* V2AlFe5 (C222): DFT-r2SCAN (remark: doubtful: the cell and its end members may not have kept one structure) energy of mixing ΔE_mix (reference states: VAl3 and VFe3, both in space group I4/mmm) 7.021 meV atom⁻¹